r2SCAN gives Ca$_2$VO$_4$Br [Pbcm] an E$_{form}$ of -3.0 eV/atom. r2SCAN+U predicts that CaNiMnO(PO4)2 [Pnma] has an E$_{form}$ of -2.4 eV/atom. r2SCAN predicts that Sc2IrSi [Amm2] has an E$_{form}$ of -0.9 eV/atom. r2SCAN predicts that Ba$_{12}$IrAg$_6$ [R$\bar{3}$] has an E$_{form}$ of -0.2 eV/atom. r2SCAN gives Li$_3$Pr$_2$(BO$_3$)$_3$ [P2$_1$/c] an E$_{form}$ of -2.9 eV/atom. r2SCAN predicts that Sc2ZrGa [P4/mmm] has an E$_{form}$ of -0.3 eV/atom. r2SCAN predicts that MgAu$_2$F$_{12}$ [C2/c] has an E$_{form}$ of -1.6 eV/atom. r2SCAN predicts that CoZn [Pmma] has an E$_{form}$ of 0.0 eV/atom. r2SCAN predicts that BaMg$_6$Au$_3$ [P2$_1$/m] has an E$_{form}$ of -0.5 eV/atom. r2SCAN gives Y$_3$Pd$_{12}$Cu [P4/mmm] an E$_{form}$ of -0.7 eV/atom. r2SCAN predicts that Fe$_2$Pd$_8$Si [C2/m] has an E$_{form}$ of -0.2 eV/atom. r2SCAN+rVV10 gives Cs$_4$H$_2$IBr [P2/m] an E$_{form}$ of -1.1 eV/atom. r2SCAN+rVV10 predicts that Rb$_6$Au$_3$IBr$_2$ [C2/m] has an E$_{form}$ of -1.0 eV/atom. r2SCAN gives YTa$_2$Al$_4$ [I4/mmm] an E$_{form}$ of -0.4 eV/atom. r2SCAN predicts that BaZn$_{11}$ [I4$_1$/amd] has an E$_{form}$ of -0.2 eV/atom. r2SCAN predicts that TiMo5Si2 [P-4m2] has an E$_{form}$ of -0.4 eV/atom. r2SCAN predicts that Nb$_5$Al$_3$ [I4/mcm] has an E$_{form}$ of -0.3 eV/atom. r2SCAN gives Zr$_2$TiAgO [P4/mmm] an E$_{form}$ of -1.1 eV/atom. r2SCAN predicts that Na$_2$LiPt$_2$O$_6$ [C2/m] has an E$_{form}$ of -1.2 eV/atom. r2SCAN+rVV10 gives C$_3$H$_2$O$_4$ [P4$_1$2$_1$2] an E$_{form}$ of -0.8 eV/atom. r2SCAN+rVV10 gives K$_3$SbTe$_4$ [I$\bar{4}$3m] an E$_{form}$ of -0.8 eV/atom. r2SCAN+rVV10 gives Rb$_3$SrMg$_2$Cl$_9$ [P$\bar{3}$m1] an E$_{form}$ of -2.4 eV/atom. r2SCAN predicts that V$_5$MnRu$_2$ [I4/mmm] has an E$_{form}$ of -0.3 eV/atom. r2SCAN predicts that BaAg$_6$Sn$_4$ [P$\bar{6}$m2] has an E$_{form}$ of -0.1 eV/atom. r2SCAN gives Rb$_2$Ga$_4$O$_7$ [P$\bar{3}$1m] an E$_{form}$ of -2.0 eV/atom. r2SCAN predicts that YScPtCu [Amm2] has an E$_{form}$ of -0.8 eV/atom. r2SCAN gives MnPdSi [P$\bar{6}$2m] an E$_{form}$ of -0.5 eV/atom. r2SCAN+rVV10 gives La6SnS4 [Cmcm] an E$_{form}$ of -2.0 eV/atom. r2SCAN gives CaNF [C2/m] an E$_{form}$ of -2.4 eV/atom. r2SCAN predicts that NaZn$_{13}$ [Fm$\bar{3}$c] has an E$_{form}$ of -0.1 eV/atom. r2SCAN+rVV10 gives LiCrGeTe$_3$ [P2$_1$/m] an E$_{form}$ of -0.5 eV/atom. r2SCAN gives Ag$_2$CuF$_4$ [C2/m] an E$_{form}$ of -1.4 eV/atom.